DFT results

We ran DD-PBE0 on a-Ga-Zn-O (Ga:Zn = 2:1) containing an H_i defect (Fermi level at the conduction band minimum, against ½H2) (remark: a learned potential made the glass; not checked against measurements) and found that its std. dev. of formation energy over sites, q = +1 is 0.25 eV, its std. dev. of formation energy over sites, q = -1 is 0.40 eV and its σ(E_form) over sites (q = -1, hydride only at q = -1) is 0.36 eV.
When single hydrogen atom at an oxygen vacancy site in a-InGaZnO4 (Fermi level at the conduction band minimum, against ½O2 and ½H2) is calculated with HSE06 (relaxed in HSE06) (remark: a learned potential made the glass; not checked against measurements), the std. dev. of formation energy over sites, q = +1 is 0.33 eV.
When an O vacancy binding two H atoms in amorphous In-Ga-O (In:Ga = 2:1) (Fermi level at the conduction band minimum, against ½O2 and ½H2) is calculated with DFT (r2SCAN) (remark: a learned potential made the glass; not checked against measurements), the std. dev. of formation energy over sites, q = +2 is 0.39 eV and the std. dev. of formation energy over sites, q = 0 is 0.14 eV.
We ran DD-PBE0 on one H sitting in an O vacancy of amorphous In-Zn oxide having In:Zn = 1:3 (Fermi level at the conduction band minimum, against ½O2 and ½H2) (remark: a learned potential made the glass; not checked against measurements; some of its traps are shallow in r2SCAN, and may ionise in a larger cell) and found that its std. dev. of formation energy over sites, q = -1 is 0.38 eV.
We ran DFT (r2SCAN) on N-doped amorphous Ga-Zn-O (one N_O, Ga:Zn = 1:5) (Fermi level at the conduction band minimum, against ½N2 and ½O2) (remark: a learned potential made the glass; not checked against measurements, and a related check on crystals missed; a single hole may be bound too weakly) and found that its std. dev. of formation energy over sites, q = 0 is 0.16 eV.
When O_i in a-In-Ga-Zn-O (In:Ga:Zn = 3:1:2) (Fermi level at the conduction band minimum, against ½O2) is calculated with HSE06 (relaxed in HSE06) (remark: a learned potential made the glass; not checked against measurements, and a related check on crystals missed), the std. dev. of formation energy over sites, q = 0 is 0.25 eV, the std. dev. of formation energy over sites, q = -1 is 0.24 eV and the std. dev. of formation energy over sites, q = -2 is 0.26 eV.
When H_i in a-In-Ga-Zn-O (In:Ga:Zn = 5:1:6) (Fermi level at the conduction band minimum, against ½H2) is calculated with DFT (r2SCAN) (remark: a learned potential made the glass; not checked against measurements; some of its traps are shallow in r2SCAN, and may ionise in a larger cell), the std. dev. of formation energy over sites, q = -1 is 0.42 eV.
When an O vacancy binding two H atoms in amorphous Ga-Zn-O (Ga:Zn = 5:1) (Fermi level at the conduction band minimum, against ½O2 and ½H2) is calculated with HISS (remark: a learned potential made the glass; not checked against measurements), the std. dev. of formation energy over sites, q = +2 is 0.68 eV and the std. dev. of formation energy over sites, q = 0 is 0.71 eV.
When a-In-Ga-O (In:Ga = 3:1) containing an H_i defect (Fermi level at the conduction band minimum, against ½H2) is calculated with DD-PBE0 (remark: a learned potential made the glass; not checked against measurements), the std. dev. of formation energy over sites, q = +1 is 0.19 eV.
When the chlorine-on-oxygen substitutional defect in amorphous indium-gallium-zinc oxide (In:Ga:Zn molar ratio of 1:1:2) (Fermi level at the conduction band minimum, against ½Cl2 and ½O2) is calculated with DFT (r2SCAN) (remark: a learned potential made the glass; not checked against measurements; some of its traps are shallow in r2SCAN, and may ionise in a larger cell), the std. dev. of formation energy over sites, q = -1 is 1.09 eV.
When F_i in a-In-Ga-Zn-O (In:Ga:Zn = 2:1:3) (Fermi level at the conduction band minimum, against ½F2) is calculated with hybrid DFT (HSE06) (remark: a learned potential made the glass; not checked against measurements), the std. dev. of formation energy over sites, q = -1 is 0.23 eV.
When the fluorine-on-oxygen substitutional defect in amorphous indium-gallium-zinc oxide (In:Ga:Zn molar ratio of 3:2:1) (Fermi level at the conduction band minimum, against ½F2 and ½O2) is calculated with HSE06 (relaxed in HSE06) (remark: a learned potential made the glass; not checked against measurements; some of its traps are shallow in r2SCAN, and may ionise in a larger cell), the std. dev. of formation energy over sites, q = -1 is 0.58 eV.
When O_i in a-In-Ga-Zn-O (In:Ga:Zn = 1:3:6) (Fermi level at the conduction band minimum, against ½O2) is calculated with hybrid DFT (HSE06) (remark: a learned potential made the glass; not checked against measurements, and a related check on crystals missed), the std. dev. of formation energy over sites, q = 0 is 0.24 eV and the std. dev. of formation energy over sites, q = -2 is 0.32 eV.
We ran DFT (r2SCAN) on interstitial O in amorphous In-Ga-Zn oxide (In:Ga:Zn = 1:2:1) (Fermi level at the conduction band minimum, against ½O2) (remark: a learned potential made the glass; not checked against measurements, and a related check on crystals missed) and found that its std. dev. of formation energy over sites, q = 0 is 0.19 eV and its std. dev. of formation energy over sites, q = -2 is 0.36 eV.
When a-In-Zn-O (In:Zn = 1:5) containing an H_i defect (Fermi level at the conduction band minimum, against ½H2) is calculated with DD-PBE0 (remark: a learned potential made the glass; not checked against measurements; some of its traps are shallow in r2SCAN, and may ionise in a larger cell), the std. dev. of formation energy over sites, q = -1 is 0.40 eV.
When one H sitting in an O vacancy of amorphous Ga-Zn oxide having Ga:Zn = 1:1 (Fermi level at the conduction band minimum, against ½O2 and ½H2) is calculated with DFT (r2SCAN) (remark: a learned potential made the glass; not checked against measurements; some of its traps are shallow in r2SCAN, and may ionise in a larger cell), the std. dev. of formation energy over sites, q = -1 is 0.41 eV.
When the fluorine-on-oxygen substitutional defect in amorphous indium-gallium-zinc oxide (In:Ga:Zn molar ratio of 2:1:1) (Fermi level at the conduction band minimum, against ½F2 and ½O2) is calculated with HSE06 (relaxed in HSE06) (remark: a learned potential made the glass; not checked against measurements; some sites trap no further electrons), the std. dev. of formation energy over sites, q = +1 is 0.39 eV.
We ran DD-PBE0 on an O vacancy binding two H atoms in amorphous In-Ga-O (In:Ga = 1:1) (Fermi level at the conduction band minimum, against ½O2 and ½H2) (remark: a learned potential made the glass; not checked against measurements) and found that its std. dev. of formation energy over sites, q = +2 is 0.34 eV and its std. dev. of formation energy over sites, q = 0 is 0.24 eV.
When F-doped amorphous In-Zn-O (one F_O, In:Zn = 1:2) (Fermi level at the conduction band minimum, against ½F2 and ½O2) is calculated with DD-PBE0 (remark: a learned potential made the glass; not checked against measurements; the sites that gave a value needn't be typical; some sites trap no further electrons; some of its traps are shallow in r2SCAN, and may ionise in a larger cell), the std. dev. of formation energy over sites, q = -1 is 0.61 eV.
When a-In-Zn-O (In:Zn = 2:1) containing an H_i defect (Fermi level at the conduction band minimum, against ½H2) is calculated with hybrid DFT (HSE06) (remark: a learned potential made the glass; not checked against measurements; some of its traps are shallow in r2SCAN, and may ionise in a larger cell), the std. dev. of formation energy over sites, q = -1 is 0.56 eV and the σ(E_form) over sites (q = -1, hydride only at q = -1) is 0.39 eV.
When interstitial Cl in amorphous In-Ga-Zn oxide (In:Ga:Zn = 1:4:1) (Fermi level at the conduction band minimum, against ½Cl2) is calculated with hybrid DFT (HSE06) (remark: a learned potential made the glass; not checked against measurements), the std. dev. of formation energy over sites, q = -1 is 0.45 eV.
We ran DFT (r2SCAN) on H_i in a-In-Ga-Zn-O (In:Ga:Zn = 4:1:1) (Fermi level at the conduction band minimum, against ½H2) (remark: a learned potential made the glass; not checked against measurements) and found that its std. dev. of formation energy over sites, q = +1 is 0.17 eV and its σ(E_form) over sites (q = -1, hydride only at q = -1) is 0.28 eV.
When the fluorine-on-oxygen substitutional defect in amorphous indium-gallium-zinc oxide (In:Ga:Zn molar ratio of 3:1:1) (Fermi level at the conduction band minimum, against ½F2 and ½O2) is calculated with HSE06 (relaxed in HSE06) (remark: a learned potential made the glass; not checked against measurements; some sites trap no further electrons), the std. dev. of formation energy over sites, q = +1 is 0.36 eV.
When F_i in a-In-Ga-Zn-O (In:Ga:Zn = 4:2:3) (Fermi level at the conduction band minimum, against ½F2) is calculated with DFT (r2SCAN) (remark: a learned potential made the glass; not checked against measurements), the std. dev. of formation energy over sites, q = -1 is 0.46 eV.